DFT results

Within ωB97X-D3(BJ), gaseous SOBr⁺ (singlet, cation of: bromooxosulfur) is found to have a harmonic wavenumber (mode 1 of 3 in ascending order) of 323 cm-1, a harmonic wavenumber (mode 2 of 3 in ascending order) of 530 cm-1 and a harmonic wavenumber (mode 3 of 3 in ascending order) of 1382 cm-1.